Computed values

HSE06 (relaxed in HSE06) + transition-state theory with r2SCAN prefactors gives H interstitial in amorphous In-Ga-Zn-O (In:Ga:Zn = 2:1:3) (162-atom sample no. 4) (remark: a learned potential made the glass; the activation energy is too high, to judge by measurements) an activation energy of the defect's diffusivity at charge +1, 100 to 400 °C of 1.23 eV and a log10 of the pre-exponential factor of the diffusion coefficient in cm²/s, q = +1, from 100 to 400 °C of -1.4.
r2SCAN+rVV10 gives the reaction Si-H* + HfCpCl3 → Si-Cl* + HfH(C5H5)Cl2 (HfCpCl3 = trichloro(cyclopentadienyl)hafnium) on Si(100)-2×1:H, with a single H on every dimer atom (1.18 nm² cell) (remark: this method missed its lab check on barriers) an activation energy from the adsorbed state of 1.20 eV and an ETS − E(separated reactants) of 0.73 eV.